## β-Si3N4(0001) with 6.0 NH2 and 6.0 NH per nm² after 6.0 NH2 per nm² were exchanged for Cl, one impact of a neutral 50 eV Ar atom, incidence ⊥ surface, H 0.08 Å off the incident axis at height 0.7 Å, N 0.49 Å off it at depth 0.1 Å, slab T = 0 K, depth from the top host atom (+ below, − above)
r2SCAN molecular dynamics results
remark: one trajectory, not a mean
projectile kinetic energy E_k at time 0.8 fs: 50.02 eV
projectile kinetic energy E_k at time 5 fs: 49.95 eV
projectile kinetic energy E_k at time 9.2 fs: 49.55 eV
projectile kinetic energy E_k at time 13.4 fs: 48.24 eV
projectile kinetic energy E_k at time 17.6 fs: 44.36 eV
projectile kinetic energy E_k at time 22.1 fs: 32.80 eV

## bare monoclinic HfO2(-111), one impact of a neutral 25 eV Br atom, incident along the normal, on a line that passes 0.80 Å from O 1.2 Å below the top and 1.59 Å from Hf 1.2 Å below the top, slab at 0 K, depths below the host's highest atom, negative above it
r2SCAN molecular dynamics results
remark: one trajectory, not a mean
projectile kinetic energy E_k at time 1.2 fs: 25.14 eV
projectile kinetic energy E_k at time 9.2 fs: 25.31 eV
projectile kinetic energy E_k at time 17.3 fs: 25.54 eV
projectile kinetic energy E_k at time 25.3 fs: 25.20 eV
projectile kinetic energy E_k at time 33.5 fs: 22.22 eV
projectile kinetic energy E_k at time 43.7 fs: 11.94 eV

## adsorbate-free buckled-dimer Si(100)-p(2×2) surface, one impact of a neutral 50 eV Xe atom, incidence: normal, impact parameters: 1.79 Å (first-layer Si) and 0.84 Å (Si, 1.4 Å deep), slab temperature: 0 K, depth origin: topmost host atom, positive downward
r2SCAN molecular dynamics results
remark: one trajectory, not a mean
projectile kinetic energy E_k at time 1.3 fs: 50.01 eV
projectile kinetic energy E_k at time 8.9 fs: 49.92 eV
projectile kinetic energy E_k at time 16.5 fs: 49.53 eV
projectile kinetic energy E_k at time 24.1 fs: 48.31 eV
projectile kinetic energy E_k at time 31.9 fs: 45.44 eV
projectile kinetic energy E_k at time 40.1 fs: 40.09 eV